DFT results

Cs6Ag3AuI2 (C2) | WC (remark: doubtful: it includes the strain energy of another functional's geometry) | Cs3Au2I–Cs3Ag2I mixing energy (C2/c endmembers as reference) 0.655 meV per atom